Simulation summary

LDA predicts that the (100) surface of LiO₃Ta (#63) (13.2 Å thick) has an ionization potential of 7.98 eV.

PBE+D3(BJ) predicts that the (112̄0) surface of ordered CdS₀.₅Se₀.₅ (#156) (6.3 Å thick) has an ionization potential of 5.95 eV.

GGA-PBEsol predicts that the (010) surface of As₂Ga₃Sb (#44) (12.3 Å thick) has an ionization potential of 4.55 eV.

GGA-PBE predicts that the (112̄0) surface of ordered MgS₀.₅Se₀.₅ (#160) (14.2 Å thick) has an ionization potential of 6.42 eV.

GGA-PBE gives the (100) surface of cubic GeTe (18.0 Å thick) (remark: doubtful: the cells may differ in a second way, such as a distortion that only some of them made, so their differences needn't come from the stated change) an ionization potential of 4.45 eV.

r²SCAN gives the (001) surface of rutile GeO2 (P42/mnm) (7.2 Å film) an ionization potential of 7.32 eV.

GGA-PBEsol predicts that the (112̄0) surface of CIn₂S (#160) (7.7 Å thick) has an ionization potential of 4.98 eV.

LDA predicts that the (11-20) surface of GaAl3As4 (R3m) (8.0 Å film) has an ionization potential of 5.44 eV.

r2SCAN+D3(BJ) gives the (100) surface of tetragonal H₂Mg (11.3 Å thick) an ionization potential of 6.40 eV.

HSE06@PBE gives a 2D slab of ordered MgI₀.₇₅Br₁.₂₅ an ionization potential of 6.91 eV.

WC gives the (112̄0) surface of ordered Cs₀.₅K₀.₅Br (#166) (5.0 Å thick) an ionization potential of 5.71 eV.

MS2 gives the (111) surface of Li₂O (#225) (13.2 Å thick) an ionization potential of 4.00 eV.